Calculations on BaSrMnWO6 (F-43m) (at p = 4 GPa) with r²SCAN (remark: doubtful: the k-mesh, or the interpolation on it, may be too coarse) yield a highest spin moment of any atom of 4.009 Bohr magnetons.